## hydroxylated monoclinic ZrO2(-111), with 4.5 bridging OH per nm², reaction Hf(NO3)4 → Hf(NO3)3* + NO3*, 1.33 nm² cell, gas at 10 Pa
transition-state theory on r2SCAN+rVV10 results
remark: this method missed its lab check on sticking probabilities; a higher saddle may lie on the way; includes a rearrangement of the surface; the adsorbed molecule has a nearly broken bond; the product can fall back, so it assumes a further step that takes 1 s
log10 of net reaction events per site per second at 150 °C, disregarding competing reactions: -2.6
log10 of net reaction events per site per second at 250 °C, disregarding competing reactions: -2.0
log10 of net reaction events per site per second at 350 °C, disregarding competing reactions: -1.6
log10 of net reaction events per site per second at 450 °C, disregarding competing reactions: -1.3

## dried amorphous SiO2, with strained, exposed Si and 1.4 free OH per nm², reaction MoO2Cl2 → MoO2Cl2* (in which the surface's O-Si bond parts) at a full inhibitor layer of aniline (bound by aniline → C6H6N* + H*; 1.4 per nm²), 1.45 nm² cell, gas at 10 Pa
transition-state theory on rev-vdW-DF2//r2SCAN+rVV10 results
remark: not checked against measurements; one patch of a glass that a learned potential made; the product can fall back, so it assumes a further step that takes 1 s; the slab has a lower form; with estimated vibrations
log10 of net reaction events per site per second at 250 °C, disregarding competing reactions: -5.5
log10 of net reaction events per site per second at 400 °C, disregarding competing reactions: -7.5
log10 of net reaction events per site per second at 550 °C, disregarding competing reactions: -8.7

## clean Mo(110) surface, reaction Mo(cht)(CO)3 → Mo(cht)(CO)2* + CO* (Mo(cht)(CO)3 = tricarbonyl(cycloheptatriene)molybdenum) at a full inhibitor layer of butanal (bound by butanal → C4H7O* + ½ H2; 5.9 per nm²), surface cell area 1.54 nm², p = 10 Pa
transition-state theory on rev-vdW-DF2//r2SCAN+rVV10 results
remark: not checked against measurements; from a constrained structure, not a true saddle; the final products' energy is unknown; with estimated vibrations
log10 of net reaction events per site per second at 150 °C, disregarding competing reactions: -56.8
log10 of net reaction events per site per second at 250 °C, disregarding competing reactions: -46.8
log10 of net reaction events per site per second at 350 °C, disregarding competing reactions: -39.9

## a-Si3N4 with 4.3 NH2/nm² and 4.3 NH/nm², reaction SiMe2Cl2 → SiC2H6Cl* + Cl* (SiMe2Cl2 = dichlorodimethylsilane), surface cell area 1.16 nm², p = 10 Pa
transition-state theory on optB88-vdW//r2SCAN+rVV10 results
remark: r2SCAN+rVV10 missed its lab check on sticking probabilities; its edge-sharing tetrahedra may be unusually reactive; one patch of a glass that a learned potential made; the product can fall back, so it assumes a further step that takes 1 s; the slab has a lower form; with estimated vibrations
log10 of net reaction events per site per second at 150 °C, disregarding competing reactions: -3.4
log10 of net reaction events per site per second at 250 °C, disregarding competing reactions: -5.2
log10 of net reaction events per site per second at 350 °C, disregarding competing reactions: -6.6
log10 of net reaction events per site per second at 450 °C, disregarding competing reactions: -7.6

## clean Ru(0001) surface, reaction Ru(EtCp)2 → C14H17Ru* + H* (by C-H scission; Ru(EtCp)2 = bis(ethylcyclopentadienyl)ruthenium) at a full inhibitor layer of diethyl disulfide (bound by Et2S2 → 2 C2H5S*; 2.5 per nm²), surface cell area 1.57 nm², p = 10 Pa
transition-state theory on r2SCAN+rVV10 results
remark: not checked against measurements; an unconfirmed saddle; assumes that the H is carried off; the inhibitors move aside, over an unknown barrier; with estimated vibrations
log10 of net reaction events per site per second at 150 °C, disregarding competing reactions: -2.9
log10 of net reaction events per site per second at 250 °C, disregarding competing reactions: -2.6
log10 of net reaction events per site per second at 350 °C, disregarding competing reactions: -2.4

## native copper oxide modeled as Cu2O(100) with 5.6 bridging OH nm⁻², reaction butanal → C4H7O* + H* (by C-H scission), surface cell area 1.43 nm², p = 10 Pa
transition-state theory on r2SCAN+rVV10 results
remark: this method missed its lab check on sticking probabilities; a by-product's leaving isn't counted; the product can fall back, so it assumes a further step that takes 1 s; with estimated vibrations
log10 of net reaction events per site per second at 150 °C, disregarding competing reactions: -10.6
log10 of net reaction events per site per second at 250 °C, disregarding competing reactions: -11.4
log10 of net reaction events per site per second at 350 °C, disregarding competing reactions: -11.9
log10 of net reaction events per site per second at 450 °C, disregarding competing reactions: -12.2

## bare TiN(100), reaction IMe → C5H8N2* (in which its C bonds to the surface's N; IMe = 1,3-dimethylimidazol-2-ylidene), 1.16 nm² cell, gas at 10 Pa
transition-state theory on optB88-vdW//r2SCAN+rVV10 results
remark: r2SCAN+rVV10 missed its lab check on sticking probabilities; the product can fall back, so it assumes a further step that takes 1 s
log10 of net reaction events per site per second at 150 °C, disregarding competing reactions: -4.7
log10 of net reaction events per site per second at 250 °C, disregarding competing reactions: -4.3
log10 of net reaction events per site per second at 350 °C, disregarding competing reactions: -5.7
log10 of net reaction events per site per second at 450 °C, disregarding competing reactions: -7.0

## bare Co(0001), reaction [C2H3O2]* + Ru(tmm)(CO)3 → [C2H3O2]Ru(tmm)(CO)2* + CO (Ru(tmm)(CO)3 = tricarbonyl(trimethylenemethane)ruthenium) at a full inhibitor layer of acetic acid (bound by AcOH → C2H3O2* + ½ H2; 6.8 per nm²), 1.47 nm² cell, gas at 10 Pa
transition-state theory on rev-vdW-DF2//r2SCAN+rVV10 results
remark: not checked against measurements; from a constrained structure, not a true saddle; the separated products may be too high; with estimated vibrations
log10 of net reaction events per site per second at 150 °C, disregarding competing reactions: -21.1
log10 of net reaction events per site per second at 250 °C, disregarding competing reactions: -17.3
log10 of net reaction events per site per second at 350 °C, disregarding competing reactions: -14.7

## clean W(110) surface, reaction Hf(NMe2)4 → C8H23HfN4* + H* (by C-H scission; Hf(NMe2)4 = tetrakis(dimethylamido)hafnium) at a full inhibitor layer of trimethoxy(propyl)silane (bound by Si(nPr)(OMe)3 → SiC5H13O2* + CH2O* + ½ H2; 2.0 per nm²), surface cell area 1.48 nm², p = 10 Pa
transition-state theory on rev-vdW-DF2//r2SCAN+rVV10 results
remark: not checked against measurements; an unconfirmed saddle; assumes that the H is carried off; the inhibitors move aside, over an unknown barrier; with estimated vibrations
log10 of net reaction events per site per second at 150 °C, disregarding competing reactions: -14.7
log10 of net reaction events per site per second at 250 °C, disregarding competing reactions: -13.2
log10 of net reaction events per site per second at 350 °C, disregarding competing reactions: -12.1

## a-Al2O3 (7.2 OH/nm²), reaction MoCl5 → MoCl4* + Cl* at a full inhibitor layer of (dimethylamino)dimethyl(octyl)silane (bound by SiMe2(nOct)(NMe2) + H* → SiC10H23* + C2H7N; 2.7 per nm²), less one molecule per cell,, surface cell area 1.11 nm², p = 10 Pa
transition-state theory on optB88-vdW//r2SCAN+rVV10 results
remark: not checked against measurements; energies may be too low, as the slab itself rearranged; from a constrained structure, not a true saddle; in the adsorbed product the ligand only bridges to the surface; one patch of a glass that a learned potential made; the product can fall back, so it assumes a further step that takes 1 s; the slab has a lower form; the top may be a constrained point on the way into the layer; with estimated vibrations
log10 of net reaction events per site per second at 250 °C, disregarding competing reactions: -5.4
log10 of net reaction events per site per second at 400 °C, disregarding competing reactions: -7.3
log10 of net reaction events per site per second at 550 °C, disregarding competing reactions: -8.5

## a-TiO2 (4.1 OH/nm²), reaction O-H* + Ru(EtCp)2 → O-Ru(EtCp)* + EtCpH (Ru(EtCp)2 = bis(ethylcyclopentadienyl)ruthenium) at a full inhibitor layer of butanethiol (bound by BuSH + OH* → C4H9S* + H2O; 2.7 per nm²), surface cell area 1.46 nm², p = 10 Pa
transition-state theory on r2SCAN+rVV10 results
remark: not checked against measurements; an unconfirmed saddle; one patch of a glass that a learned potential made; the separated products may be too high; with estimated vibrations
log10 of net reaction events per site per second at 150 °C, disregarding competing reactions: -21.1
log10 of net reaction events per site per second at 250 °C, disregarding competing reactions: -17.4
log10 of net reaction events per site per second at 350 °C, disregarding competing reactions: -14.9

## a-Ta2O5 (4.7 OH/nm²), reaction Ru(EtCp)2 → Ru(EtCp)* + EtCp* (Ru(EtCp)2 = bis(ethylcyclopentadienyl)ruthenium), surface cell area 1.27 nm², p = 10 Pa
transition-state theory on rev-vdW-DF2//r2SCAN+rVV10 results
remark: this method missed its lab check on sticking probabilities; a lower path may exist; one patch of a glass that a learned potential made; the product can fall back, so it assumes a further step that takes 1 s; the slab has a lower form; with estimated vibrations
log10 of net reaction events per site per second at 150 °C, disregarding competing reactions: -32.0
log10 of net reaction events per site per second at 250 °C, disregarding competing reactions: -28.8
log10 of net reaction events per site per second at 350 °C, disregarding competing reactions: -26.6
log10 of net reaction events per site per second at 450 °C, disregarding competing reactions: -25.1

## a-HfO2 (6.7 OH/nm²), reaction O-H* + HfCp(NMe2)3 → O-Hf(C5H5)(NMe2)2* + HNMe2 (HfCp(NMe2)3 = (cyclopentadienyl)tris(dimethylamido)hafnium) at a full inhibitor layer of (dimethylamino)trimethylsilane (bound by SiMe3(NMe2) + H* → SiC3H9* + C2H7N; 2.5 per nm²), surface cell area 1.19 nm², p = 10 Pa
transition-state theory on r2SCAN+rVV10 results
remark: not checked against measurements; a surface atom is drawn up, over an unknown barrier; an unconfirmed saddle; one patch of a glass that a learned potential made; other bonds change too; the separated products may be too high; with estimated vibrations
log10 of net reaction events per site per second at 150 °C, disregarding competing reactions: -21.8
log10 of net reaction events per site per second at 250 °C, disregarding competing reactions: -19.0
log10 of net reaction events per site per second at 350 °C, disregarding competing reactions: -17.1

## Cl/Si0.5Ge0.5(100)-(2×1) (two Cl per dimer, one on each atom), reaction Cl* + Ge2H6 → H* + GeH2(GeH3)Cl, surface cell area 1.22 nm², p = 10 Pa
transition-state theory on HSE06-D3(BJ)//r2SCAN+rVV10 results
remark: r2SCAN+rVV10 missed its lab check on sticking probabilities; a lower path may exist; a lower, reacted state exists; one random arrangement of the alloy
log10 of net reaction events per site per second at 150 °C, disregarding competing reactions: -12.8
log10 of net reaction events per site per second at 250 °C, disregarding competing reactions: -10.3
log10 of net reaction events per site per second at 350 °C, disregarding competing reactions: -8.6
log10 of net reaction events per site per second at 450 °C, disregarding competing reactions: -7.3

## a-Si2N2O surface with 1.7 NH2 nm⁻², 3.4 OH nm⁻² and 3.4 NH nm⁻², reaction O-H* + RuO4 → O-RuO3(OH)*, surface cell area 1.18 nm², p = 10 Pa
transition-state theory on optB88-vdW//r2SCAN+rVV10 results
remark: r2SCAN+rVV10 missed its lab check on sticking probabilities; an electron probably moves on adsorption; its edge-sharing tetrahedra may be unusually reactive; one patch of a glass that a learned potential made; the product can fall back, so it assumes a further step that takes 1 s; the slab has a lower form
log10 of net reaction events per site per second at 150 °C, disregarding competing reactions: -15.0
log10 of net reaction events per site per second at 250 °C, disregarding competing reactions: -14.6
log10 of net reaction events per site per second at 350 °C, disregarding competing reactions: -14.4
log10 of net reaction events per site per second at 450 °C, disregarding competing reactions: -14.2

## bare Cu(111), reaction [C4H9S]* + Hf(NEtMe)4 → NEtMe* + [C4H9S]Hf(NEtMe)3* (Hf(NEtMe)4 = tetrakis(ethylmethylamido)hafnium) at a full inhibitor layer of butanethiol (bound by BuSH → C4H9S* + ½ H2; 6.1 per nm²), 1.48 nm² cell, gas at 10 Pa
transition-state theory on optB88-vdW//r2SCAN+rVV10 results
remark: not checked against measurements; a higher saddle may lie on the way; a product has no bond to the surface, and might desorb; a surface atom is drawn up, over an unknown barrier; an inhibitor lifts off the surface, over an unknown barrier; from a constrained structure, not a true saddle; the product can fall back, so it assumes a further step that takes 1 s; the separated products may be too high; with estimated vibrations
log10 of net reaction events per site per second at 150 °C, disregarding competing reactions: -28.2
log10 of net reaction events per site per second at 250 °C, disregarding competing reactions: -26.0
log10 of net reaction events per site per second at 350 °C, disregarding competing reactions: -24.5